Within RPBE, a Ga dangling bond (backed by three As) near the interface of HfO2 on GaAs(110) (1.0 Å into the GaAs from interface 2, the lower (110) face of GaAs against HfO2, total charge 0, reaction: Ga• + H2O → Ga-OH + H) (remark: one path at one site in one model; the released atom ends up bonded, not free; not checked against measurements) is found to have a ΔETS vs. DB⁰ + H2O(g) of 1.15 eV and an energy change from the isolated neutral dangling bond and gaseous H2O to the final state of 0.58 eV.
Within LC-ωPBE, a near-interface Ge dangling bond backed by three Ge, GeO2 on Ge(001) (0.9 Å into the Ge from interface 1, total charge 0, reaction: Ge• + H2O → Ge-OH + H) (remark: one path at one site in one model; the bonds that change differ from those named; the released atom ends up bonded, not free; an end point may not be fully relaxed; may include a change elsewhere in the stack; more than one step, with one saddle converged; not checked against measurements) is found to have a ΔETS vs. DB⁰ + H2O(g) of 1.88 eV.